Y4As2Te3 (space group P-6m2, hexagonal) by GGA-PBEsol => minimum optical phonon frequency ω_min at the Γ point (imaginary modes negative) -36.57 cm⁻¹
Au2I3 (space group R-3c, rhombohedral) by PET-MAD-S 1.6 (machine-learned potential) => minimum optical phonon frequency ω_min at the Γ point (imaginary modes negative) -62.86 cm⁻¹
CaSrNF (space group R3m) by SevenNet-0 (machine-learned potential) => minimum optical phonon frequency ω_min at the Γ point (imaginary modes negative) 116.5 cm⁻¹
Pb2TiNbO6 (space group Amm2, orthorhombic) by MACE-MPA-0 (machine-learned potential) (remark: doubtful: it relaxed to a cell whose proportions differ from the given one's by over 8%) => minimum optical phonon frequency ω_min at the Γ point (imaginary modes negative) 40.64 cm⁻¹
AgCo2Ni (space group P4mm) by PET-OMat-S (machine-learned potential) => minimum optical phonon frequency ω_min at the Γ point (imaginary modes negative) 100.0 cm⁻¹
InTe (space group R3m) by DFT-LDA => minimum optical phonon frequency ω_min at the Γ point (imaginary modes negative) 33.93 cm⁻¹
MgZn2O3 (space group P3m1), -0.75% biaxial strain in the (0001) plane by PET-MAD-S 1.6 (machine-learned potential) => minimum optical phonon frequency ω_min at the Γ point (imaginary modes negative) 80.10 cm⁻¹
zinc blende BP (space group F-43m, cubic), ε_biax = +2.25% in the (001) plane, all other strains zero by GGA-PBEsol => minimum optical phonon frequency ω_min at the Γ point (imaginary modes negative) 787.2 cm⁻¹
antifluorite Li2O, ε_biax = +2% in the (111) plane, all other strains zero by rigid-ion Morse (force field) => minimum optical phonon frequency ω_min at the Γ point (imaginary modes negative) 439.4 cm⁻¹
fluorite-type LuH2 (space group Fm-3m, cubic) by CHGNet 0.3.0 (machine-learned potential) => minimum optical phonon frequency ω_min at the Γ point (imaginary modes negative) 509.6 cm⁻¹
tetragonal BaTiO3 (space group P4mm) by GGA-PBEsol => minimum optical phonon frequency ω_min at the Γ point (imaginary modes negative) -118.6 cm⁻¹, orientationally averaged electronic relative permittivity εr,∞ 6.206, polarization-averaged long-wavelength refractive index 2.491, refractive index difference ne − no -0.158 [observed: electronic permittivity = 5.8 (square of refractive index), refractive index = 2.49 (at 514 nm), size of the birefringence = 0.064 (single crystal, at 600 nm)]
Ni3AgCu2Bi2 (space group Pmm2) by PET-OMat-S (machine-learned potential) => minimum optical phonon frequency ω_min at the Γ point (imaginary modes negative) 32.02 cm⁻¹
ZrSi2 (space group Fddd) by PET-MAD-S 1.6 (machine-learned potential) => minimum optical phonon frequency ω_min at the Γ point (imaginary modes negative) 156.4 cm⁻¹
NaLiTa2O6 (space group R32, rhombohedral) by MACE-MPA-0 (machine-learned potential) => minimum optical phonon frequency ω_min at the Γ point (imaginary modes negative) -144.9 cm⁻¹
Al3As2Sb (space group P3m1, trigonal) by GGA-PBE => minimum optical phonon frequency ω_min at the Γ point (imaginary modes negative) 53.47 cm⁻¹
tetragonal PbTiO3, +3% strain applied along the [100] axis by PET-OMAD-S (machine-learned potential) (remark: doubtful: the cells may differ in a second way, such as a distortion that only some of them made, so their differences needn't come from the stated change) => minimum optical phonon frequency ω_min at the Γ point (imaginary modes negative) 58.44 cm⁻¹